HSE06-D3(BJ)//r2SCAN+rVV10 predicts that the reaction Si-O-H* + Sn(NMe2)4 → Si-O-Sn(NMe2)3* + HNMe2 (next cycle's ligand exchange; following O-H* + SiCl4 → O-SiCl3* + HCl and then O-SiCl3* + H2O → O-SiCl2(OH)* + HCl and then O-SiCl2(OH)* + H2O → O-SiCl(OH)2* + HCl and then O-SiCl(OH)2* + H2O → O-Si(OH)3* + HCl; the grafted Si is bonded to one O of the surface) on OH-terminated α-cristobalite SiO2(101) with 4.9 OH nm⁻² as single silanols (1.63 nm² surface cell) has a lowest unoccupied level of the slab (after the step, with any gaseous product gone, relative to vacuum) of -1.32 eV.
r2SCAN predicts that an In atom (bonded to 5 O; 3.53 Å from the defect) at interstitial H (charge -1; as H on metal; nearest metals In at 1.8 Å, Zn at 2.5 Å, Ga at 2.9 Å, In at 3.1 Å and Ga at 3.1 Å) in amorphous InGaZnO4 quenched at 3 K/ps (remark: such values missed their lab check, which had only other elements; a learned potential made the glass; usually not the lowest form at this charge; includes a lasting rearrangement of the glass) has a quadrupole coupling C_Q of ¹¹⁵In of -262 MHz and a field-gradient asymmetry η of 0.56.
r2SCAN gives CdTe (space group F-43m) (in uniaxial strain normal to (110), lateral lattice held) (remark: on a k-mesh that may miss the band edges) a calculated band gap (at 0% tensile strain) of 1.16 eV, a calculated band gap (at 1.2% tensile strain) of 1.10 eV, a calculated band gap (at 3% tensile strain) of 1.00 eV, a calculated band gap (at 6% tensile strain) of 0.86 eV, a calculated band gap (at 9% tensile strain) of 0.75 eV and a calculated band gap (at 12% tensile strain) of 0.68 eV.
r2SCAN+rVV10 gives niobium incorporated on the antimony sublattice (NbSb) in BiSbTe3 (space group P2/m) (atomically ordered alloy) a Bader charge of the Nb atom (defect charge +2) of 1.43 e, a Bader charge of the Nb atom (defect charge +1) of 1.34 e, a Bader charge of the Nb atom (defect charge 0) of 1.22 e and a Bader charge of the Nb atom (defect charge -1) of 1.08 e.
r2SCAN+rVV10 gives acetylacetone (enol) adsorbed on bare Si(111), with adatoms and rest atoms (2×2) (molecular adsorbate, areal density 0.65 nm⁻²) (remark: at best metastable, as a reacted form is lower in r2SCAN+rVV10; some Bader basins are ill defined) a net Bader charge on the adsorbate of -1.37 e.
DD-PBE0 on HSE06 geometries gives vanadium incorporated on the silicon sublattice paired with a vacant carbon site in 4H-silicon carbide (4H polytype, charge 0, spin 1/2, on the hexagonal site of C and the hexagonal site of Si, about Cs symmetry, nucleus: Si with 3 C at 1.88 to 1.93 Å, 2.72 Å from the atom with the most spin) (remark: the isotropic part lacks core polarization) an isotropic ²⁹Si hyperfine coupling a of 171 MHz and an axial ²⁹Si hyperfine coupling b (A∥ = a + 2b) of 17.0 MHz.
rev-vdW-DF2 predicts that the CH3C(O)CHC(CH2)O* + O* → CH2C(O)CHC(CH2)O* + OH* step on the (100) surface of Rh (remark: not checked against measurements) has a reaction energy (each species adsorbed separately) of -0.47 eV.
LAK on r2SCAN geometries predicts that an O atom (bonded to 3 In and 1 Zn; 3.18 Å from the defect) at interstitial H (charge +1; as a hydroxyl; nearest metals Zn at 2.5 Å, Zn at 2.6 Å, Zn at 2.6 Å, In at 2.6 Å and In at 2.8 Å) in amorphous ternary oxide containing indium and zinc in a mole ratio of 1 to 1 (remark: such values missed their lab check; a learned potential made the glass) has a quadrupole coupling C_Q of ¹⁷O of -2.72 MHz.
PBE0-D3(BJ)//ωB97X-D3(BJ) gives the gas-phase protolysis ScCp2Cl + HCl → ScCpCl2 + CpH (remark: the same calculation in ωB97M-V missed its lab check on transition metals' reaction enthalpies) a reaction enthalpy at 298 K of 0.2 kJ/mol.
r2SCAN predicts that an O atom (bonded to 2 Ga and 1 Zn; 3.21 Å from the defect) at interstitial H (charge -1; as a hydroxyl; nearest metals Ga at 2.4 Å, Ga at 2.5 Å, In at 2.5 Å, Ga at 3.3 Å and Ga at 3.5 Å) in a-In–Ga–Zn–O with cation ratio In:Ga:Zn = 1:4:1 (remark: not checked against measurements; a learned potential made the glass; the structure isn't a minimum in HSE06; metals trap two of the electrons, and in HSE06 such forms are almost never as stable as charge +1; includes a lasting rearrangement of the glass; without the cell's charged background, about 0.2 eV higher per unit of positive charge; with the core hole its sign may differ) has an initial-state O 1s binding-energy shift (relative to its element's mean in the defect-free film) of -0.30 eV and an initial-state O 1s binding-energy shift (relative to the same atom without the defect) of 0.02 eV.
optB88-vdW//rev-vdW-DF2 gives the reaction Ta(NH3)(Cp)* → Ta(NH3)* + (Cp)* on N-terminated ε-TaN(10-11) (remark: the same calculation in rev-vdW-DF2 missed its lab check; the barrier may be far too high, as the path may not begin at the reactant's lowest pose; DFT didn't follow the whole path) an activation barrier from the adsorbed reactant of 1.22 eV.
B3LYP-D4/C-PCM predicts that transition state 3 in the aqueous-phase Si–O scission of the SiO2 model cluster Si(OSiH3)F2-OSiH3 by H3PO4 (6 further explicit waters, etchant at 1 mol/L, associative path; at this point: Si-O breaks) has a Si-O distance (bond to the leaving group) of 2.164 Å and a magnitude of the imaginary frequency of 86 cm-1.
DD-r2SCAN gives the carbon-calcium pair (CAl–CaAl) in alpha-aluminum oxide (space group R-3c) (lowest-energy structure taken separately for each charge) (remark: not checked against measurements) a transition level above valence band (0/-1) of 6.19 eV, a pressure coefficient of the transition level's height above the valence band (0/-1) of 8 meV/GPa and a pressure coefficient of the transition level's depth below the conduction band (0/-1) of 42 meV/GPa.
HSE06 at r2SCAN's lattice gives the nitrogen-vacancy pair (NSe–VSe) in zinc selenide (ZnSe) (charge -1, Cs symmetry, local vibrational mode: the 2nd highest of 4) (remark: the structure may be metastable in r2SCAN) a harmonic wavenumber (64-site cell, one k-point) of 542 cm-1.
HSE06+D3(BJ) predicts that a Mo vacancy near the interface of amorphous SiO2 on monolayer MoS2 (3.1 Å into the monolayer MoS2 from interface 1, at a site bonded to 6 S) (remark: one site in one model; includes a wider rearrangement of the stack; the carrier is trapped on other atoms nearby; a broken-symmetry spin state; this method missed its lab check) has a transition level above valence band of amorphous SiO2 (-1/-2) of 4.02 eV and a transition level below conduction band of amorphous SiO2 (-1/-2) of 3.45 eV.
ωB97M-V//r2SCAN+rVV10 predicts that PH3 on clean GaP(110) (molecular adsorbate, areal density 0.80 nm⁻²) (remark: the same calculation in r2SCAN+rVV10 missed its lab check) has an adsorption energy (negative if bound) of -0.83 eV.
DD-r2SCAN predicts that nitrogen incorporated on the oxygen sublattice (NO) in A-type lanthana (total magnetic moment 0 μB for q = +1 and 1 μB for q = 0, metastable configuration at q = 0) (remark: one charge is never the lowest (negative U)) has a transition level above valence band (+1/0) of 4.77 eV and a transition level below conduction band (+1/0) of 1.26 eV.
ωB97X-D3(BJ) predicts that the gas-phase ligand exchange MoO2F2 + Al(N(CH3)2)3 → MoO2(N(CH3)2)F + Al(N(CH3)2)2F has a Mo-N distance (new bond in the first product) of 1.90 Å, a Mo-N Mayer bond order (new bond in the first product) of 1.02, a Hirshfeld charge on the Mo in the first product of 0.97 e, a Al-F distance (new bond in the second product) of 1.66 Å, a Al-F Mayer bond order (new bond in the second product) of 1.05 and a Hirshfeld charge on the Al in the second product of 0.64 e.
r2SCAN+rVV10 gives one P adatom on the clean monoclinic HfO2(-111) surface (remark: this method missed its lab check on barriers) a hopping diffusion barrier in the easiest direction of 1.343 eV and a hopping diffusion barrier in the second easiest direction of 1.475 eV.
HSE06 on r2SCAN+rVV10 geometries gives layered hexagonal (held flat) Al0.67Sc0.33N with Zn on 2.08% of the cation sites and Si on 2.08% of the cation sites (stress-free, one quasi-random Al30Sc16SiZnN48 cell) (remark: not checked against measurements) an energy relative to the wurtzite phase of 79.2 meV per formula unit.
r2SCAN+rVV10//rev-vdW-DF2 predicts that Al(EtCp)I2 adsorbed on Al-terminated Ni2Al3(10-11) (remark: the same calculation in rev-vdW-DF2 missed its lab check on binding energies; an adsorbate's ring lies on the surface, and has nearly left its metal; some starts fell apart, so it may be short-lived) has a harmonic free energy of adsorption at 10 Pa (200 °C) of -1.48 eV, a harmonic free energy of adsorption at 10 Pa (300 °C) of -1.18 eV and a harmonic free energy of adsorption at 10 Pa (400 °C) of -0.89 eV.
rev-vdW-DF2 predicts that H2O(ads) on PhEt/Ru(10-15) (PhEt coverage 1.8 nm⁻²) (1.69 nm² cell, PhEt: ethylbenzene) (remark: this method missed its lab check on clean surfaces; the clean surface's cell may differ in width) has a change in adsorption energy from the clean surface (positive if weaker) of 0.23 eV.
r2SCAN predicts that Ag segregated to the coincidence interface between Mo(110) and N-terminated wurtzite AlN(000-1) (solute at the most open of the Mo sites, 0.84 nm² of interface per solute, matching 6:5 surface unit cells, rotated 19.5°, AlN at 1.4% and -0.6% strain) (remark: not checked against measurements; an idealized interface, with no sites tried inside the AlN) has a segregation energy from a substitutional site in bulk Mo (negative if bound) of -0.04 eV.
RPBE//rev-vdW-DF2 gives the reaction 1/2 [Cu(Me-amd)]2(g) + HCOOH(g) → Cu(s) + HMe-amd(g) + CO2(g) + 1/2 H2(g) (HMe-amd: N,N'-dimethylacetamidine, Me-amd: N,N'-dimethylacetamidinate) (remark: this method missed its lab check, putting depositions too far uphill) an electronic reaction energy of -0.81 eV, a reaction free energy with each gas at 1 bar (200 °C) of -1.59 eV, a reaction free energy with each gas at 1 bar (300 °C) of -1.73 eV and a reaction free energy with each gas at 1 bar (400 °C) of -1.87 eV.
LAK with a full core hole on r2SCAN geometries predicts that an O atom (neighbours Ga at 1.87 Å (which has 4 O), Zn at 1.97 Å (4 O), Zn at 2.00 Å (4 O), Zn at 2.17 Å (4 O)) in amorphous ternary oxide containing gallium and zinc in a mole ratio of 1 to 2 (undefected host, quenched structure no. 1, broadening width 1 eV, energies corrected to reproduce the experimental peak in ZnO) (remark: not checked against measurements; a learned potential made the glass) has a peak cross-section of the O K-edge absorption (1st of 3 peaks) of 1.24 Mb, a peak cross-section of the O K-edge absorption (2nd of 3 peaks) of 0.64 Mb and a peak cross-section of the O K-edge absorption (3rd of 3 peaks) of 0.49 Mb.
PBE0-D3(BJ)//ωB97X-D3(BJ) predicts that the gas-phase dissociation Cr(CO)5(SMe2) → Cr(CO)4(SMe2) + CO (remark: not checked against measurements) has a bond dissociation energy at 0 K of 1.68 eV.
r2SCAN predicts that an O atom (bonded to 1 Ga and 3 Zn; 3.97 Å from the defect) at an O vacancy holding one H (charge +1; as H on metal; the missing O was bonded to 1 In and 3 Zn; nearest metals Zn at 1.9 Å, Zn at 2.3 Å, Zn at 2.5 Å, In at 2.8 Å and Zn at 3.8 Å) in a-In–Ga–Zn–O with cation ratio In:Ga:Zn = 2:1:2 (remark: such values missed their lab check; a learned potential made the glass) has a quadrupole coupling C_Q of ¹⁷O of 1.66 MHz and a field-gradient asymmetry η of 0.64.
rev-vdW-DF2 gives SiH2Cl2 on Si-terminated NiSi2(111) with 7.8 preadsorbed CO per nm² (1.15 nm² surface supercell) (remark: the surface itself rearranges; the layer rearranges into a lower form than its reference; an adsorbed state may be short-lived; the layer has a lower arrangement that the search missed; the layer is metastable) a net Bader charge on the adsorbate of 0.04 e, a work function change on adsorption of -0.34 eV and a highest harmonic wavenumber of the adsorbate of 2226 cm-1.
ωB97M-V/SMD//B3LYP-D4 predicts that the aqueous cleavage of the Ge-Ge bond of Ge(OGeH3)2(GeH3)-GeH3 (a cluster model of germanium under its native oxide) by water (3 further explicit waters, in pure water, associative path) (remark: this method missed its lab check; in ωB97M-V/SMD it lies below a neighboring minimum, so is no barrier from that side) has a Gibbs energy of the first transition state relative to the separated reactants (Ge-O forms and 2 H transfers, 25 °C) of 102.2 kJ/mol and a Gibbs energy of the third transition state relative to the separated reactants (H transfer, 25 °C) of 116.0 kJ/mol.
r2SCAN predicts that an O atom (bonded to 3 In and 1 Zn; 2.59 Å from the defect) at an O vacancy holding two H (charge 0; as two H on metals; the missing O was bonded to 2 In and 1 Zn; nearest metals Zn at 2.0 Å, In at 2.2 Å, In at 2.5 Å, Zn at 2.7 Å and In at 3.5 Å) in amorphous ternary oxide containing indium and zinc in a mole ratio of 5 to 1 (remark: such values missed their lab check; a learned potential made the glass; includes a lasting rearrangement of the glass; the sign means little, as η is near 1) has a quadrupole coupling C_Q of ¹⁷O of -0.69 MHz and a field-gradient asymmetry η of 0.96.
HSE06 on r2SCAN geometries predicts that an O atom (bonded to 2 In, 1 Ga and 1 Zn; 2.71 Å from the defect) at an O vacancy with one H 3.4 Å away (charge -1; as H on metal; the missing O was bonded to 1 Ga and 3 Zn; the metals nearest to the vacant site are Zn at 1.5 Å, Ga at 1.6 Å, Zn at 2.8 Å, Zn at 3.3 Å and Zn at 3.4 Å) in a-In–Ga–Zn–O with cation ratio In:Ga:Zn = 1:1:2 (remark: such values missed their lab check; a learned potential made the glass; metals trap two of the electrons, and in HSE06 such forms are almost never as stable as charge +1; the sign means little, as η is near 1) has a quadrupole coupling C_Q of ¹⁷O of 3.12 MHz.
ωB97M-V//ωB97X-D3(BJ) gives the gas-phase dissociation TiPh(OMe)3⁺ → Ti(OMe)3 + Ph⁺ (remark: not checked against measurements) a dissociation energy at 0 K of 2.91 eV.